DFT results

[GGA-PBE] TiPt8 (I4/mmm), (001) surface, 3.9 Å film: electronic density of states near the Fermi level (within about 0.2 eV) = 1.221 states/eV per atom
[RPBE] IrPd (10-11) surface (R-3m, rhombohedral), 9.4 Å slab: electronic density of states near the Fermi level (within about 0.2 eV) = 1.283 states/eV per atom
[r²SCAN] epsilon-Ag₃Sn (100) surface (Pmmn, orthorhombic), 4.8 Å slab (remark: doubtful: the k-mesh, or the interpolation on it, may be too coarse): electronic density of states near the Fermi level (within about 0.2 eV) = 0.437 states/eV per atom
[GGA-PBE] AlILiP (R3m, rhombohedral) (remark: doubtful): electronic density of states near the Fermi level (within about 0.2 eV) = 0.227 states/eV per atom
[GGA-PBEsol] TaW, (100) film, about 10 Å thick, with Nb for the outermost Ta: electronic density of states near the Fermi level (within about 0.2 eV) = 1.300 states/eV per atom
[GGA-PBE] CoCuNi (11-20) surface (P3m1, trigonal), 6.2 Å slab: electronic density of states near the Fermi level (within about 0.2 eV) = 1.048 states/eV per atom, spin polarization near the Fermi level = -69.91 %, max. atomic spin moment ms = 2.006 μB
[LDA] fluorite-type cobalt disilicide (111) surface, 9.2 Å slab: electronic density of states near the Fermi level (within about 0.2 eV) = 0.672 states/eV per atom
[GGA-PBE] Co₂GeLa (11-20) surface (R-3m, rhombohedral), 8.1 Å slab: electronic density of states near the Fermi level (within about 0.2 eV) = 1.041 states/eV per atom
[WC] BNbSiZr (11-20) surface (R3m, rhombohedral), 6.8 Å slab: electronic density of states near the Fermi level (within about 0.2 eV) = 0.769 states/eV per atom
[GGA-PBEsol] CMo₂NTi₂ (100) surface (I-4m2, tetragonal), 6.3 Å slab: electronic density of states near the Fermi level (within about 0.2 eV) = 0.804 states/eV per atom
[GGA-PBEsol] MoNi₄ (I4/m, tetragonal): electronic density of states near the Fermi level (within about 0.2 eV) = 1.019 states/eV per atom
[WC] BiCu (P6₃/mmc, hexagonal): electronic density of states near the Fermi level (within about 0.2 eV) = 0.408 states/eV per atom, average electron speed at the Fermi level = 8.528 10⁵ m/s
[GGA-PBE] CSi₇ (P3m1, trigonal): electronic density of states near the Fermi level (within about 0.2 eV) = 0.098 states/eV per atom
[RPBE] CdI2-type FeBr2 (P-3m1), sheet, 4 layers: electronic density of states near the Fermi level (within about 0.2 eV) = 0.857 states/eV per atom, spin polarization near the Fermi level = -100 %, max. atomic spin moment ms = 3.402 μB
[GGA-PBEsol] CaNi₂Si₂ (I4/mmm, tetragonal): electronic density of states near the Fermi level (within about 0.2 eV) = 0.577 states/eV per atom
[r²SCAN] C16 NiZr₂ (101) surface (I4/mcm, tetragonal), 8.2 Å slab: electronic density of states near the Fermi level (within about 0.2 eV) = 1.146 states/eV per atom
[GGA-PBEsol] PbTl (R-3m, rhombohedral): electronic density of states near the Fermi level (within about 0.2 eV) = 0.438 states/eV per atom, average electron speed at the Fermi level = 11.80 10⁵ m/s
[GGA-PBE] Ta4V (Fmmm), (010) surface, 9.2 Å film: electronic density of states near the Fermi level (within about 0.2 eV) = 1.319 states/eV per atom
[GGA-PBEsol] AgGeTi, thin (10-10)-oriented layer, thickness ≈ 12 Å, indices referred to the ordered cell, Tl substituted for the outermost Ag: electronic density of states near the Fermi level (within about 0.2 eV) = 0.912 states/eV per atom, max. atomic spin moment ms = 0.000 μB
[vdW-DF2] C₃Ta₂V (001) surface (Immm, orthorhombic), 18.6 Å slab: electronic density of states near the Fermi level (within about 0.2 eV) = 0.539 states/eV per atom
[r²SCAN] V2RuCoSi2 (Pmn21), (100) surface, 3.7 Å film: electronic density of states near the Fermi level (within about 0.2 eV) = 0.948 states/eV per atom
[WC] Co₂NiSi₆ (100) surface (I4/mmm, tetragonal), 7.5 Å slab: electronic density of states near the Fermi level (within about 0.2 eV) = 0.520 states/eV per atom
[PBE+D3(BJ)] MoSeTe (Pm), sheet, 1 layer: electronic density of states near the Fermi level (within about 0.2 eV) = 0.224 states/eV per atom
[PW91] CsCl-type LaZn (110) surface, 13.3 Å slab: electronic density of states near the Fermi level (within about 0.2 eV) = 1.029 states/eV per atom
[r²SCAN] Mo₂W₃ (001) surface (C2/m, monoclinic), 5.0 Å slab: electronic density of states near the Fermi level (within about 0.2 eV) = 0.844 states/eV per atom
[r2SCAN+SOC] C₂SiTa, thin (11-20)-oriented layer, thickness ≈ 10 Å, indices referred to the ordered cell, Hf substituted for the outermost Ta: electronic density of states near the Fermi level (within about 0.2 eV) = 0.269 states/eV per atom
[r2SCAN+SOC] RuPb2 (P42/mnm), (100) surface, 10.1 Å film: electronic density of states near the Fermi level (within about 0.2 eV) = 0.637 states/eV per atom
[GGA-PBE] Pt2Mo-type Ni₂V (001) surface (Immm, orthorhombic), 7.5 Å slab: electronic density of states near the Fermi level (within about 0.2 eV) = 1.464 states/eV per atom
[LDA] CSi3 (P3m1): electronic density of states near the Fermi level (within about 0.2 eV) = 0.243 states/eV per atom, average electron speed at the Fermi level = 5.406 10⁵ m/s
[GGA-PBE] Al₉NbTa₂ (100) surface (C2/m, monoclinic), 13.6 Å slab: electronic density of states near the Fermi level (within about 0.2 eV) = 0.396 states/eV per atom
[BLYP] titanium monosulphide (TiS) (P-6m2, hexagonal), (11-20) surface, 4.9 Å slab: electronic density of states near the Fermi level (within about 0.2 eV) = 1.058 states/eV per atom
[GGA-PBE] Fe (Fm-3m), (111) surface, 11.8 Å film (remark: doubtful): electronic density of states near the Fermi level (within about 0.2 eV) = 1.936 states/eV per atom